Computed values

crystal, space group, case, theory, remark, formation energy [eV atom⁻¹], experiment
wurtzite zinc telluride, -, -, SevenNet-l3i5 (machine-learned potential), -, -0.5, "ZnTe (F-43m): formation enthalpy -28.1 kcal/mol, or -0.609 eV/atom (298 K)"
Bi2PbTe4, R3m, "2D sheet, layer count 1", PET-MAD-S 1.6 (machine-learned potential), doubtful: it includes the strain energy of another functional's geometry, -0.3, -
Sn2PbO3, P21/m, -, PBEsol, -, -1.3, -
Cd3MgO4, Pm, -, r2SCAN, -, -1.6, -